CH3CH2I(ads) → CH3CHI(ads) + H(ads) on Mo(110) at a C6H6 precoverage of 1.7 nm⁻², slab cell with a surface area of 1.75 nm²
functional: optB88-vdW//rev-vdW-DF2
remark: the same calculation in rev-vdW-DF2 missed its lab check on clean surfaces' barriers; any barrier to entering the layer is left out; only an estimate, as no saddle converged; a reactant or product has no intact minimum; further bonds break past the saddle
transition-state energy relative to the gas-phase reactant: -1.08 eV

reaction Ru(EtCp)(dmpd)* → Ru(CH3C(CH2)CHC(CH2)CH2)(EtCp)* + H* on Ru(10-15) precovered with 5.9 NH per nm², 1.69 nm² cell, dmpd: 2,4-dimethylpentadienyl
functional: optB88-vdW//rev-vdW-DF2
remark: the same calculation in rev-vdW-DF2 missed its lab check on clean surfaces' barriers; the barrier may be far too high, as the path may not begin at the reactant's lowest pose; the layer rearranges into a higher form than its reference, and a lower one may exist; the search may have missed a lower arrangement of the layer
transition-state energy relative to the gas-phase reactant: -0.70 eV

the reaction (CH3)3CNH2* → CH3C(CH2)(CH3)NH2* + H* on Rh(111) precovered with 1.9 (Cp) per nm², 1.57 nm² cell
functional: RPBE//rev-vdW-DF2
remark: any barrier to entering the layer is left out
transition-state energy relative to the gas-phase reactant: 1.19 eV